Simulation summary

PBEsol+DMFT run on Ca2SrCuO4 in Cmmm finished: max. long-lived d moment (PM state) = 0.115 μB, instantaneous d-shell moment (maximum over sites) = 0.701 μB, quasiparticle mass enhancement = 1.245